the Sr<sub>3</sub>Be<sub>2</sub>ZnSi<sub>3</sub> (010) surface [Cmcm] was studied in r²SCAN, where its specific surface energy equals 0.87 J m-2. Within r²SCAN, PtSnGe [P21] is found to have a mass density of 10.27 g/cm^3, a signed distance to the hull of all other phases (positive above) of 51 meV atom⁻¹, an E<sub>coh</sub> of 4.63 eV per atom and a N(E<sub>F</sub>) of 0.39 per eV per atom. Within HSE06, MgNiZrTi<sub>3</sub>O<sub>10</sub> [P2/m] is found to have a formation energy from the elements of -2.99 eV per atom. Nb3Sb [Pm-3n] was studied in MS2, where its mass density equals 9.14 g/cm^3 and its N(E<sub>F</sub>) equals 0.38 per eV per atom. When it is measured, the density is 8.83 g/cm³ (β-W). Within r²SCAN, Al<sub>3</sub>BC [P3m1] is found to have a bulk modulus K of 93 GPa. Cu<sub>23</sub>HgAs<sub>7</sub>PoS<sub>32</sub> [Cm] was studied in r²SCANh, where its mass density equals 4.77 g/cm^3. A H interstitial in Hg<sub>2</sub>CdSe<sub>3</sub> [Cc] was studied in a hydrogen-like model (on r²SCAN+rVV10's band mass) (remark: a hydrogen-like estimate), where its distance of the deepest charge transition level from the closer band edge equals 0.00 eV and its donor ionisation energy (E<sub>C</sub> − E<sub>D</sub>) equals 0.00 eV. Within r²SCAN, the (01-12) surface of Cu3Si2 [R-3m] is found to have a specific surface energy of 0.96 J m-2. Within HSE06, Zn<sub>2</sub>GaF<sub>7</sub> [P-1] is found to have a calculated band-gap energy of 6.61 eV. InV<sub>2</sub>O<sub>4</sub> [I4<sub>1</sub>/amd] was studied in r²SCAN, where its shear modulus G equals 42 GPa and its Young's modulus equals 118 GPa. Within r²SCAN, Lu<sub>3</sub>Si<sub>6</sub>N<sub>11</sub> [P4bm] is found to have a mass density of 6.05 g/cm^3, a signed distance to the hull of all other phases (positive above) of 28 meV atom⁻¹ and an E<sub>coh</sub> of 6.17 eV per atom. CsLaNb<sub>2</sub>O<sub>7</sub> [Pmc2<sub>1</sub>] was studied in HSE06, where its calculated minimum direct band gap equals 3.70 eV, its bandgap calculated with spin–orbit coupling (SOC) equals 3.67 eV, its mass density equals 5.50 g/cm^3 and its signed distance to the hull of all other phases (positive above) equals 6 meV atom⁻¹. orthorhombic cobalt ditelluride was studied in r²SCAN, where its largest atomic magnetic moment equals 1.17 μ_B, its J<sub>s</sub> equals 0.17 T, its magnitude of the spin polarisation of the Fermi-level density of states equals 100 % and its lowest energy among non-FM spin configurations, referenced to FM equals 86 meV per magnetic atom. γ-tin nitride was studied in PBEsol, where its calculated band-gap energy equals 0.48 eV. In experiments on it, the band gap is 1.55 eV (γ, spinel). the Cr<sub>3</sub>Au<sub>2</sub>Si<sub>6</sub> (001) surface [Immm] (nonmagnetic calculation) was studied in r²SCAN, where its electron work function equals 4.87 eV. Within r²SCAN, Hf8C3N5 [Im-3m] (no spin) is found to have an average volume per atom of 11.9 Å3/atom.